Formula; Symmetry; Case; Theory; Remark; Result
amorphous Si3N4 with areal densities of 4.3 × 10¹⁴ NH2/cm² and 4.3 × 10¹⁴ NH/cm²; -; "C atom (in C6MoO6; bonded to O and Mo, and to N of the surface) of reacted Mo(CO)6 (turned into C6H2MoNO6 (with NH2 from the slab, on Si)), θ = 0.86 nm⁻²"; HSE06 ΔSCF on r2SCAN+rVV10 geometries; "its lab check passed, but had no case like this; one small patch, and a learned potential made the glass; the surface is metastable, as it has a lower form; other products may be lower; less sure, as electrons probably drifted into a level that the hole pulls down"; core-level C 1s binding energy (from the vacuum level of the adsorbate-free surface, calibrated to one measured line) 291.29 eV
Mo(110) slab with a p(2×1) array of O adatoms in threefold-coordinated hollows (½ monolayer); -; "C atom (bonded to 2 H and 2 C; C-C 1.51 to 1.52 Å) of intact adsorbed BuSH, θ = 0.89 nm⁻²"; PBEsol ΔSCF on r2SCAN+rVV10 geometries; "its lab check passed, but had no case like this; at best metastable, as a reacted form is lower"; core-level C 1s binding energy (from the Fermi level, calibrated to one measured line) 284.70 eV
gas-phase reaction ScCp2(nPr) → ScCp2 + nPr; -; -; a collision-limit estimate on r2SCAN-D4//PBE0-D3(BJ); not checked against measurements; "log10 of an upper bound on the high-pressure rate constant in s⁻¹ (200 °C) -5.2; log10 of an upper bound on the high-pressure rate constant in s⁻¹ (300 °C) -0.7; log10 of an upper bound on the high-pressure rate constant in s⁻¹ (400 °C) 2.4"
Ga2O3 with an amorphous structure; -; "Ga atom (bonded to 4 O; 3.39 Å from the defect) at an O vacancy holding two H (charge 0; as two H on metals; the missing O was bonded to 3 Ga; nearest metals Ga at 1.6 Å, Ga at 1.8 Å, Ga at 2.7 Å, Ga at 2.8 Å and Ga at 3.4 Å)"; LAK on r2SCAN geometries; "such values missed their lab check; a learned potential made the glass"; quadrupole coupling C_Q of ⁷¹Ga 35.0 MHz
non-polar orthorhombic (Pbcn) HfO2 with uncompensated vacancies on 1.56% of the O sites; -; stress-free, Hf32O63 cell; HSE06 on r2SCAN+rVV10 geometries; not checked against measurements; theoretical band gap (counting any defect levels) 2.9 eV
substitutional H on an O site in amorphous gallium zinc oxide (Ga/Zn = 5/1); -; site average; HISS + transition-state theory with r2SCAN prefactors; "a learned potential made the glass; not checked against measurements"; "log10 of the lowest-barrier hop's rate per second (charge +1, from H on metal to a hydroxyl, at 100 °C) -5.4; log10 of the lowest-barrier hop's rate per second (charge +1, from H on metal to a hydroxyl, at 250 °C) -0.2; log10 of the lowest-barrier hop's rate per second (charge +1, from H on metal to a hydroxyl, at 400 °C) 2.8"
aluminium (Al); Fm-3m, no. 225; Cu_Al-B_i pair, 108-site supercell, pair distance 2.11 Å, no shared host neighbors, B coordinated to 5 Al; DFT-r2SCAN; "not checked against measurements; may not be converged with the k-mesh"; binding energy (positive if they attract) 0.033 eV
amorphous mixed oxide of indium, gallium and zinc in the atomic proportions 1:4:1; -; "Ga atom (bonded to 4 O; 3.63 Å from the defect) at an O vacancy (charge 0; the missing O was bonded to 1 In and 2 Ga; nearest metals Ga at 1.3 Å, Ga at 1.6 Å, In at 2.2 Å, In at 3.4 Å and Ga at 3.4 Å)"; DFT-r2SCAN; "not checked against measurements; a learned potential made the glass; with the core hole its sign may differ"; "initial-state Ga 1s binding-energy shift (relative to its element's mean in the defect-free film) 0.29 eV; initial-state Ga 1s binding-energy shift (relative to the same atom without the defect) 0.13 eV"